Simulation summary

Q: What does HSE06 on r2SCAN+rVV10 geometries give for polar orthorhombic Hf₀.₅Zr₀.₅O₂ (space group 29) with cation-site Y at 6.25% and compensating O vacancies on 1.56% of the O sublattice (clamped to the polar phase's (111) plane at -1% biaxial strain, in its own lowest orientation, one quasi-random Hf15Zr15Y2O63 cell) (remark: not checked against measurements)?
A: The energy of the highest filled state with respect to the polar Pca2_1 film's, with the anions as the alignment reference is 0.00 eV and the anion-aligned conduction band edge, with the polar Pca21 film's conduction band edge as zero is -0.01 eV.